DFT results

With r2SCAN+SOC, we obtain for ordered Ga0.5Al0.5P0.5Sb0.5 (I212121, #24) a volume of 24 Å³ per atom.